{"compound": "hafnium nitride iodide", "system": "two-dimensional (2D) nanosheet, at an in-plane biaxial strain of -2%", "method": "DFT-PBEsol", "ionization potential [eV]": 4.72}